Computed values

tetragonal Ti5Pt4Al intermetallic [P4/mmm, No. 123] by DFT-HSE06 (remark: doubtful: the cell is unstable against strain in DFT) → elastic modulus C11 196.3 GPa, elastic modulus C12 225.2 GPa, elastic modulus C13 118.9 GPa, elastic modulus C33 342.7 GPa, elastic modulus C44 72.61 GPa
tetragonal LiTiPt2 intermetallic [P4/mmm, No. 123] by MACE-MPA-0 (machine-learned potential) → elastic modulus C11 150.4 GPa, elastic modulus C12 163.0 GPa, elastic modulus C13 114.1 GPa, elastic modulus C33 261.9 GPa, elastic modulus C44 54.87 GPa
hexagonal HfV4SiN2 [P-6m2, No. 187] by DFT-PBEsol (remark: doubtful: the cell is unstable against strain in DFT) → elastic modulus C11 316.7 GPa, elastic modulus C12 132.7 GPa, elastic modulus C13 139.1 GPa, elastic modulus C33 344.8 GPa, elastic modulus C44 -26.70 GPa
Cs3VTe4 [I-43m] by PET-OMAD-S (machine-learned potential) → elastic modulus C11 25.61 GPa, elastic modulus C12 2.90 GPa, elastic modulus C44 -4.76 GPa
rhombohedral titanium niobium aluminum carbide (TiNb2AlC3) [R3m, No. 160] by PET-OMat-S (machine-learned potential) → elastic modulus C11 365.9 GPa, elastic modulus C12 101.1 GPa, elastic modulus C13 110.9 GPa, elastic modulus C33 302.0 GPa, elastic modulus C44 -15.27 GPa
Bi5SiS4 [I4/m] by PET-OMAD-S (machine-learned potential) → elastic modulus C11 83.07 GPa, elastic modulus C12 44.60 GPa, elastic modulus C13 40.91 GPa, elastic modulus C33 94.96 GPa, elastic modulus C44 -6.70 GPa
tetragonal NbCu intermetallic [P4/nmm, No. 129] by DFT-r2SCAN (remark: doubtful: the cell is unstable against strain in DFT) → elastic modulus C11 128.3 GPa, elastic modulus C12 226.1 GPa, elastic modulus C13 133.0 GPa, elastic modulus C33 274.0 GPa, elastic modulus C44 48.62 GPa
tetragonal Cu3Bi intermetallic [I4/mmm, No. 139] by PET-OMat-S (machine-learned potential) (remark: doubtful: the cell is unstable against strain in DFT) → elastic modulus C11 125.0 GPa, elastic modulus C12 62.54 GPa, elastic modulus C13 74.35 GPa, elastic modulus C33 120.9 GPa, elastic modulus C44 -36.64 GPa
cubic molybdenum fluoride (MoF6) [Im-3m, No. 229], pressurized to 6 GPa by r2SCAN+D3(BJ) → elastic modulus C11 161.3 GPa, elastic modulus C12 9.96 GPa, elastic modulus C44 -13.87 GPa
trigonal silver iridium sulfide (AgIrS2) [P-3m1, No. 164], in the unit cell of NaIrS2 by DFT (LDA) → elastic modulus C11 169.2 GPa, elastic modulus C12 77.04 GPa, elastic modulus C13 78.78 GPa, elastic modulus C33 94.09 GPa, elastic modulus C44 -11.04 GPa
tetragonal iron indium silicide (Fe2InSi) [P4/mmm, No. 123] by DFT-PBEsol (remark: doubtful) → elastic modulus C11 297.1 GPa, elastic modulus C12 120.2 GPa, elastic modulus C13 105.3 GPa
hexagonal Hg3PdGa2Al3 intermetallic [P-62m, No. 189], in the unit cell of Mg3PdGa2Al3 by PET-MAD-S 1.6 (machine-learned potential) → elastic modulus C11 120.7 GPa, elastic modulus C12 109.8 GPa, elastic modulus C13 85.21 GPa, elastic modulus C33 106.1 GPa, elastic modulus C44 -7.48 GPa
trigonal lead beryllium zinc selenide (PbBeZn2Se4) [P3m1, No. 156] by MACE-MPA-0 (machine-learned potential) → elastic modulus C11 78.45 GPa, elastic modulus C12 38.33 GPa, elastic modulus C13 28.22 GPa, elastic modulus C33 90.91 GPa, elastic modulus C44 -23.15 GPa
cubic rubidium vanadium telluride (Rb3VTe4) [I-43m, No. 217] by PET-OMAD-S (machine-learned potential) → elastic modulus C11 25.49 GPa, elastic modulus C12 4.08 GPa, elastic modulus C44 -1.33 GPa
InGaSb2 [P4/mmm] by PET-OMat-S (machine-learned potential) → elastic modulus C11 63.74 GPa, elastic modulus C12 64.91 GPa, elastic modulus C13 18.14 GPa, elastic modulus C33 110.8 GPa, elastic modulus C44 -0.10 GPa
PdSnF6 [R-3m] by PET-MAD-S 1.6 (machine-learned potential) (remark: doubtful: the cell is unstable against strain in DFT) → elastic modulus C11 50.99 GPa, elastic modulus C12 77.85 GPa, elastic modulus C13 55.58 GPa, elastic modulus C33 160.4 GPa, elastic modulus C44 24.07 GPa
ZnGeTe [P3m1], on the lattice of HgGeTe by rVV10 → elastic modulus C11 24.72 GPa, elastic modulus C12 -1.99 GPa, elastic modulus C13 -3.73 GPa, elastic modulus C33 1.98 GPa, elastic modulus C44 0.29 GPa
WAl4 [I4/m] by DFT-r2SCAN (remark: doubtful: the cell is unstable against strain in DFT) → elastic modulus C11 145.9 GPa, elastic modulus C12 181.0 GPa, elastic modulus C13 98.69 GPa, elastic modulus C33 222.6 GPa, elastic modulus C44 60.84 GPa
Ru2CoSn [F-43m] by PET-OMat-S (machine-learned potential) → elastic modulus C11 170.1 GPa, elastic modulus C12 184.2 GPa, elastic modulus C44 90.85 GPa
tetragonal cobalt telluride (CoTe) [I4/m, No. 87] by SevenNet-l3i5 (machine-learned potential) → elastic modulus C11 114.6 GPa, elastic modulus C12 79.62 GPa, elastic modulus C13 57.32 GPa, elastic modulus C33 169.5 GPa, elastic modulus C44 40.83 GPa
tetragonal titanium germanide (TiGe2) [I4/mmm, No. 139] by DFT (LDA) (remark: doubtful: the cell is unstable against strain in DFT) → elastic modulus C11 100.6 GPa, elastic modulus C12 164.6 GPa, elastic modulus C13 88.23 GPa, elastic modulus C33 210.4 GPa, elastic modulus C44 100.1 GPa
tetragonal magnesium gold fluoride (MgAu2F8) [I422, No. 97] by PET-MAD-S 1.6 (machine-learned potential) → elastic modulus C11 38.76 GPa, elastic modulus C12 74.26 GPa, elastic modulus C13 39.69 GPa, elastic modulus C33 130.6 GPa, elastic modulus C44 26.42 GPa
tetragonal cesium aluminum fluoride (Cs3AlF6) [I4/m, No. 87] by PET-MAD-S 1.6 (machine-learned potential) → elastic modulus C11 54.76 GPa, elastic modulus C12 37.78 GPa, elastic modulus C13 22.57 GPa, elastic modulus C33 69.78 GPa, elastic modulus C44 -2.80 GPa
tetragonal ordered W0.5Mo0.5Pt [P4/mmm, No. 123] by DFT-r2SCAN (remark: doubtful) → elastic modulus C11 633.0 GPa